Q: What does PBEsol+D3(BJ) give for a two-dimensional (2D) nanosheet of As2S5Sb2Se?
A: The computed band-gap energy is 0.32 eV.

Q: What does DFT (PBE) give for CoW (No. 187)?
A: The computed band-gap energy is 0.00 eV.